According to PBE, Sr2HfSnO6 (C2/m) has a formation energy per atom of -2.76 eV atom⁻¹.
At the PET-MAD-S 1.6 (machine-learned potential) level, Sn3As4 (#176) shows a cell volume per atom of 33.0 Å^3/atom.
At the r²SCAN level, Al5P4As (#82) ((001) in-plane biaxial strain of -2%) shows a theoretical minimum direct energy gap of 2.081 eV.
At the r²SCAN level, a 2D slab of Sb2AsPO8 shows an electron band mass of 1.01 m_0.
At the PET-MAD-S 1.6 (machine-learned potential) level, YSc2Al2N5 (#107) shows a formation energy per atom of -1.63 eV atom⁻¹.
At the PET-OMat-S (machine-learned potential) level, HfCoNiSi2 (#119) shows a formation energy per atom of -0.74 eV atom⁻¹.
According to MACE-MPA-0 (machine-learned potential), TiVO4 (#119) ((001) in-plane biaxial strain of -1.5%) has an E_strained − E_unstrained of 3.491 meV per atom and a ⟨σ∥⟩ (tension positive) of -3.116 GPa.
At the SevenNet-0 (machine-learned potential) level, Mg3ZnO4 (Pm-3m) shows a bulk modulus B0 of 149 GPa.
At the PBE level, As3GaN4 (#156) (remark: doubtful: it includes the strain energy of another functional's geometry) shows a formation energy per atom of 0.58 eV atom⁻¹.
According to PBE, TlGaPAs (#156) (+1% axial strain in the [0001] direction) (remark: doubtful) has a DOS within ~0.2 eV of EF of 0.042 states/eV per atom.
At the PBEsol level, Cs2SeBr6 (#225) ((001) in-plane biaxial strain of +1%) shows a lowest Γ-point phonon frequency excluding acoustic modes (imaginary reported as negative) of 34.88 cm-1, a mean clamped-ion dielectric constant of 4.429, a directionally averaged long-wavelength refractive index of 2.104 and an optical birefringence (extraordinary minus ordinary) of 0.006.
At the PBEsol level, FeRhPdNi (Pmmm) shows a cell volume per atom of 12.7 Å^3/atom.